Simulation summary

Fr2MoF5 (P4/mmm) by r2SCAN+U -> average electron effective mass 0.53 m0
NaNp2F7 (C2/m) by r2SCAN -> average electron effective mass 16.00 m0
double perovskite NbCrSr2O6 by r2SCAN+U -> average electron effective mass 0.69 m0
monoclinic CaGe2F6 (C2/c, #15) by r2SCAN -> average electron effective mass 1.90 m0
cubic SnCuIrTi (F-43m, #216) by r2SCAN -> average electron effective mass 2.10 m0
Mg5TiO4(BO3)2 (Pmc21) by r2SCAN -> average electron effective mass 4.80 m0
monoclinic C10H22N2O4Zn (C2/c, #15) by r2SCAN+rVV10 -> average electron effective mass 22.00 m0
monoclinic SrRhP2O8 (C2/m, #12) by r2SCAN -> average electron effective mass 7.80 m0